DFT (r2SCAN) predicts that Rb2GeBr3Cl2I (Cm) (Cm ordering, 50% unlike pairs) (remark: doubtful: it includes the strain energy of another functional's geometry) has a relative energy vs. the Cm ordering with 60% heteroatomic pairs of -1.472 meV/atom.